Calculated properties

[r2SCAN on r2SCAN+rVV10 geometries] Cl-substituted 2H-WSe2 (P63/mmc, 6.25% of the Se sublattice, 2.0×10²¹ dopants/cm³), bulk layered structure, periodically repeated neutral impurities, r2SCAN+rVV10 lattice of the pure host, spin-orbit coupling not included (remark: not checked against measurements): energy of the conduction valley at 0.25 of the way from K to H relative to the band edge in the undoped host = 0.255 eV, doping-induced change in the energy of the conduction valley at 0.25 of the way along K→H relative to the CBM = 0.210 eV, E_v − E_v,K (undoped host) = 0.225 eV, change on doping in the depth of the valence valley at K below the valence band edge = -0.045 eV